Computed values

Formula  Space group  Case  Method  Result
CoMnF6  C2  transition: Néel  PBE+U fit to orders  Curie–Weiss temperature ΘCW from exchange parameters fitted to magnetic orderings -278 K
NiTeO4  I41md  transition: Néel  r²SCAN+U fit to orders  Curie–Weiss temperature ΘCW from exchange parameters fitted to magnetic orderings -132 K
CoMnVN3  Cm  transition: Néel  r²SCAN fit to orders  Curie–Weiss temperature ΘCW from exchange parameters fitted to magnetic orderings -1217 K
ilmenite-type NiMnO3  R-3  transition: Curie  r²SCAN+U fit to orders  Curie–Weiss temperature ΘCW from exchange parameters fitted to magnetic orderings -181 K; spin-wave bandwidth (total-energy mapping method) 77 meV; spin wave stiffness coefficient from exchange constants fitted to spin configurations 520 meV Å²
Co2PdS3  P42/mmc  -  r²SCAN+rVV10 fit to orders  Curie–Weiss temperature ΘCW from exchange parameters fitted to magnetic orderings -830 K